Computed values

## Tl2PuTa3O12 (space group R-3m)
r2SCAN meta-GGA results
VB1–VB2 splitting in the spin channel of the VBM: 0.08 eV